Calculated properties

WC predicts that a (110)-oriented surface of Al2 C1 S1 [I-42d] (5.3 Å slab) (remark: doubtful: it includes the strain energy of another functional's geometry) has a surface energy of 1.6 J/m².